DFT results

At the r²SCAN level, an O atom (bonded to 2 In and 2 Ga at 1.84 to 2.33 Å) in InGaZnO4 in the amorphous phase (melt-quench model no. 6, without defects) (remark: such values missed their lab check; a learned potential made the glass) shows a ¹⁷O quadrupolar coupling constant C_Q of -3.47 MHz and an EFG asymmetry parameter η of 0.81. At the optB88-vdW on rev-vdW-DF2 geometries level, an ordered monolayer of the phosphonic acid C11H25O4P (R-PO(OH)2 → RPO3H* + H*, R = 11-hydroxyundecyl, H* on a surface anion) on clean monoclinic HfO2(001) (remark: this kind of calculation missed its lab check; at one density or more, includes a rearrangement of the surface; at one density or more, protons moved, so the layer isn't quite the equation's product) shows a more stable of the coverages 2.53 and 3.79 by energy per molecule of 2.53 molecules/nm². At the rev-vdW-DF2 level, N(CH3)2* dissociation to CH3NCH2* + H* on the (110) face of the γ phase of TiAl, Al-terminated (remark: this method missed its lab check) shows an energy barrier for the surface reaction from the adsorbed initial state of 1.21 eV. According to rev-vdW-DF2, the band of the Al-O stretch of OH bonded to two Al and Hf (mixed with the skeletal bend at Al bonded to six O; the higher in wavenumber of 2 such; one mode per cell) at the reacting site after the step O-H* + O-HfCl3* → (O)2HfCl2* + HCl (earlier: HfCl4 binds at O-H and loses Cl as HCl) on surface-hydroxylated α-Al2O3(0001) with bridge-bonded OH at an areal density of 15.3 nm⁻² (supercell cross-section 1.4 nm²) (remark: the product may have lower forms) has a mean bond distance of the stretching bonds of 1.827 angstrom. At the B3LYP-D4/C-PCM with 12 explicit outer waters level, [Co(C6H5O7)(OH)(H2O)2]²⁻ in aqueous solution (octahedral, quartet, ligand bound by 1 alcohol OH and 2 carboxyl O, protonated at coordinated alcohol O; ligand, in any protonation state: citrate) shows a mean length of the Co–O bonds to the ligand's carboxyl donors of 2.122 angstrom, a mean bond length from Co to the ligand's alcohol OH of 2.170 Å, an average Co–OH bond length of 2.001 angstrom, an average Co–OH₂ bond length of 2.188 angstrom, a count of donated hydrogen bonds to outer-sphere water of 4 and a H-bond count with outer waters (solute as acceptor) of 11. According to HSE06 ΔSCF on r²SCAN+rVV10 geometries, a surface Zr atom (bonded to 5 O, and to F of the adsorbate; 1.0 Å below the adsorbate-free surface's top heavy atom) beside reacted NF3 (split into NO (with O from the slab, with no bond to the surface) and 3 × F (on Zr)) on clean m-ZrO2(-111) (surface coverage 0.75 nm⁻²) (remark: its lab check passed, but had no case like this; other products may be lower; less sure for a transition metal in a compound) has a Zr 3d5/2 core-level shift with respect to the substrate line of 0.44 eV. According to rev-vdW-DF2, monolayer BN on a polar monolayer of α-In2Se3-type Ga2Se3 (√7×√7 on √3×√3 cells, rotated by 11°, the polar layer strained to fit, the polar layer's dipole away from BN, which lies on its sixfold side) (remark: not checked against measurements) has a ΔE_v (BN edge minus polar-layer edge) of 0.024 eV and an E_VBM(BN) − E_vac(below the polar layer) of -5.121 eV. At the vdW-DF2 level, trimethylgallium adsorbed on an adsorbate-free Co(0001) surface (molecular adsorption, coverage 1.19 nm⁻²) (remark: the same calculation in r2SCAN+rVV10 missed its lab check; at best metastable, as a reacted form is lower in r2SCAN+rVV10) shows an E_ad (negative values indicate attraction to the surface) of -0.47 eV. According to r²SCAN+rVV10, ZrO2:Y (6.25 cat%) in the monoclinic P21/c phase with compensating V_O on 1.56% of sites (σ = 0, single SQS configuration, Zr30Y2O63) (remark: not checked against measurements) has a relative energy (polar Pca2_1 phase = 0) of -25.3 meV per formula unit. At the PBE0-D3(BJ)//ωB97X-D3(BJ) level, the gas-phase dissociative electron attachment e⁻ + HfCpMe2 → HfMe2 + Cp⁻ (remark: not checked against measurements; the spin-orbit correction may lower a closed shell slightly too much) shows an E_th (thermochemical, 0 K) of 2.70 eV. According to PBEsol (partly with r²SCAN force constants) + T-matrix and Boltzmann transport, a vacant B lattice site in zinc-blende BP (q = -3, n_def = 1 × 10²⁰ cm⁻³, no scattering by free carriers) (remark: the same calculation in r2SCAN missed its lab check on dopants that give free carriers; from a small supercell, whose images affect the defect strongly; a lower structure may have been missed; this charge state may not be the stable one) has a lattice thermal conductivity κ_L at 200 K of 263 W/(m·K), a lattice thermal conductivity κ_L at 400 K of 124 W/(m·K) and a lattice thermal conductivity κ_L at 600 K of 89.1 W/(m·K). At the r²SCAN+rVV10 level, the reaction Hf(NMe2)4 → C8H23HfN4* + H* (by C-H scission; Hf(NMe2)4 = tetrakis(dimethylamido)hafnium) at a full inhibitor layer of methanethiol (bound by MeSH → CH3S* + ½ H2; 8.1 per nm²), less one molecule per cell, on bare W(110) surface (simulation cell cross-section 1.48 nm²) (remark: an unconfirmed saddle; the reference layer relaxed to a lower form) shows a Bader charge of the reacting W atom at the transition state of 0.46 e, a Bader charge of the reacting C atom at the transition state of 0.46 e and a Bader charge of the reacting H atom at the transition state of -0.26 e. At the RPBE//rev-vdW-DF2 level, *SiHI3 → *SiI3 + *H on NiSi2(111) (Si-terminated) shows an apparent activation barrier, referenced to the gas-phase reactant of 0.67 eV. At the DD-RSH-CAM level, interstitial nickel (Ni_i) in rhombohedral ordered PbZr0.5Ti0.5O3 in R3m (remark: a lower state may be missing; this method missed its lab check on levels) shows a zero-phonon line energy E_ZPL for capture of a hole by the defect with charge +1 of 3.47 eV, a d_FC (hole capture, initial charge state +1) of 0.76 eV, a ⟨ħω⟩ (h⁺ capture, initial q = +1) of 52 meV, a classical activation barrier to radiationless hole capture at a centre of charge +1 of 2.43 eV, a photoluminescence peak energy for radiative recombination of a valence-band hole with the defect in charge state +1 of 2.71 eV and an emission FWHM at 300 K for hole capture in charge state +1 of 0.54 eV. According to CCSD(T)//PBE0-D3(BJ), the gas-phase reaction BMe2(dmp) → BMe2 + dmp (dmp: 3-dimethylaminopropyl) (remark: not checked against measurements) has a bond dissociation enthalpy, ΔH_298 of 492.7 kJ mol⁻¹. According to r²SCAN, an O atom (bonded to 2 In and 1 Zn; 3.61 Å from the defect) at interstitial H (charge +1; as a hydroxyl; nearest metals Zn at 2.4 Å, Zn at 2.4 Å, Zn at 2.5 Å, Zn at 2.7 Å and Zn at 2.8 Å) in amorphous indium gallium zinc oxide with an atomic ratio of In:Ga:Zn = 1:1:4 (remark: such values missed their lab check; a learned potential made the glass) has a ¹⁷O quadrupolar coupling constant C_Q of 4.64 MHz and an EFG asymmetry parameter η of 0.11. At the HSE06 level, interstitial calcium (Ca_i) in zinc-blende Si0.5Ge0.5 (atomically ordered alloy, minimum-energy site along the migration pathway) (remark: not checked against measurements) shows an elastic dipole P at charge +2, Fermi level at the valence band maximum, with P_ij = P δ_ij (positive for expansion of the host) of 14.2 eV. According to HSE06 on r²SCAN+rVV10 geometries, yttrium-doped wurtzite Al0.75Sc0.25N (16.7% of cation sites) (+2% biaxially strained (0001) film, disorder represented by a single Al28Sc12Y8N48 SQS, concerted polarization flip through the flat-layered hexagonal structure) (remark: not checked against measurements) has a polarisation switching barrier of 136.2 meV per formula unit. According to r²SCAN+rVV10, AlN(10-10), with one OH on each top Al and one H on each top N, after replacing 1.1 OH per nm² by F (0.93 nm^2 surface supercell) (remark: the starting surface has a lower form) has a pre-modification mean Bader charge of surface Al that becomes bonded to 1 added F of 2.52 e, a ⟨q_Bader⟩ after modification, surface Al coordinated by 1 added F of 2.53 e, a starting mean length of the surviving Al–N back bonds at surface Al to which 1 added F will be bonded of 1.893 angstrom and a mean bond distance from surface Al carrying 1 added F to its back-bonded N neighbours, intact bonds, after modification of 1.884 angstrom. According to transition-state theory on r²SCAN+rVV10, tetrakis(dimethylamido)hafnium adsorbed on a full inhibitor layer of hexamethyldisilazane (bound by SiMe3(NHSiMe3) → Si2C6H18N* + ½ H2; 1.9 per nm²) on bare Ru(0001) surface (simulation cell cross-section 1.57 nm²) (remark: not checked against measurements; with estimated vibrations) has a decadic logarithm of the molecular desorption rate constant in s⁻¹ at 150 °C of 12.0. According to HSE06 (relaxed in HSE06), O-site vacancy in 2:1 Ga:Zn amorphous oxide (cation atomic ratio) (model 7 (168 atoms/cell), Fermi level at E_C, reservoir ½O2) (remark: a learned potential made the glass; not checked against measurements; corrected for the glass's own relaxation) has a formation energy of the most stable site plus percolation barrier for migration, charge +2 of 4.80 eV. At the ωB97M(2)//PBE0-D3(BJ) level, the gas-phase reaction SeHI → Se + HI (remark: not checked against measurements; spin-orbit coupling is treated only roughly) shows a reaction enthalpy at 298 K of 189.8 kJ mol⁻¹. At the DD-RSH-CAM level, interstitial Mg in C in Fd-3m (remark: this charge state isn't settled) shows a d_min(Mg–C), q = -1 of 1.82 angstrom and a d_min(Mg–C), q = -2 of 1.81 angstrom. According to transition-state theory with Eckart tunneling on r²SCAN-D4//ωB97X-D3(BJ), the addition RuO4(g) + NH3(g) → RuO2(NH2O)(OH)(g) (remark: not checked against measurements; part of the path wasn't followed, so the barrier may be higher; may be far slower at low pressure) has a log10 k at 100 °C (high-pressure limit, k in cm³ molecule⁻¹ s⁻¹) of -24.6, a log10 k at 200 °C (high-pressure limit, k in cm³ molecule⁻¹ s⁻¹) of -22.1, a log10 k at 300 °C (high-pressure limit, k in cm³ molecule⁻¹ s⁻¹) of -20.4 and a log10 k at 400 °C (high-pressure limit, k in cm³ molecule⁻¹ s⁻¹) of -19.2. At the PBEsol level, Sn on the Al site at the Σ3 (112)[1-10] symmetric tilt grain boundary of CsCl-type RuAl (solute coverage 1.15 atoms/nm²) (remark: not checked against measurements) shows an E_seg (best site, relative to the matching site in bulk RuAl, negative if bound) of -0.11 eV. According to r²SCAN-D4//ωB97X-D3(BJ), the vapor-phase ligand metathesis of WF6 with Al(CH3)2Cl giving WClF5 and Al(CH3)2F (remark: not checked against measurements) has an enthalpy of the singlet transition state for step 1 of 2 relative to the separated reactants at 298 K of -3.5 kJ mol⁻¹. According to LAK on r²SCAN geometries, an O atom (bonded to 1 In and 2 Zn; 3.77 Å from the defect) at an O vacancy (charge 0; the missing O was bonded to 2 In and 2 Zn; nearest metals Zn at 1.5 Å, In at 1.9 Å, In at 2.4 Å, Zn at 2.6 Å and Zn at 3.0 Å) in a-InZnO (In:Zn = 1:3) (remark: such values missed their lab check; a learned potential made the glass; it may ionize in a larger cell; includes a lasting rearrangement of the glass) has a ¹⁷O quadrupolar coupling constant C_Q of 3.40 MHz. According to ωB97X-D3(BJ), gaseous BMe2(O2CH) (name: (formato)dimethylborane) has a B(center)–C(ligand) distance of 1.578 angstrom, a B(center)–O(ligand) distance of 1.644 angstrom, a C–B–C valence angle of 123 °, a θ_C-B-O of 112 ° and an O–B–O valence angle of 79 °. According to PBE0-D3(BJ)//ωB97X-D3(BJ), the reactant complex of the gas-phase reaction Ru(cyclo[CHCHCHCHN])(EtCp) + Si(OH)4 → Ru(cyclo[CHCHCHCHN])(OSi(OH)3) + EtCpH (singlet; second reactant: a molecular model of a silanol, in a model with no Si-H; surface modeled: silica; EtCpH: 1-ethylcyclopentadiene) (remark: not checked against measurements) has a relative enthalpy at 298 K (vs. separated reactants) of -53.7 kJ mol⁻¹. According to LAK on r²SCAN geometries, an O atom (bonded to 1 Ga and 3 Zn; 3.85 Å from the defect) at interstitial H (charge -1; as H on metal; nearest metals Zn at 1.6 Å, Zn at 1.7 Å, Ga at 2.3 Å, Zn at 2.8 Å and In at 3.1 Å) in amorphous indium gallium zinc oxide with an atomic ratio of In:Ga:Zn = 1:3:6 (remark: such values missed their lab check; a learned potential made the glass; usually not the lowest form at this charge) has a ¹⁷O quadrupolar coupling constant C_Q of 2.49 MHz. According to rev-vdW-DF2, an adlayer of PhMe on Mo(110) (1.12 nm² cell) has a work function at an adsorbate density of 0.9 nm⁻² of 4.11 eV, a mean Bader partial charge summed over each adsorbate, at 0.9 adsorbates per square nanometer of -0.96 e, a work function at an adsorbate density of 1.8 nm⁻² of 3.70 eV, a mean Bader partial charge summed over each adsorbate, at 1.8 adsorbates per square nanometer of -1.05 e, a work function at an adsorbate density of 2.7 nm⁻² of 3.31 eV and a mean Bader partial charge summed over each adsorbate, at 2.7 adsorbates per square nanometer of -1.20 e. According to HSE06, an O vacancy near the interface of Al2O3 on Al0.25Ga0.75N(0001) (0.8 Å into the amorphous Al2O3 from interface 1, the Ga face, (0001), of Al0.25Ga0.75N against Al2O3, total charge 0, reaction: the O vacancy + H2 → 2 H on its cations) (remark: one path at one site in one model; an end point may not be fully relaxed; more than one step, with one saddle converged; the path dips below its end; the products have a lower arrangement; not checked against measurements) has an E_TS − E_FS of 0.98 eV.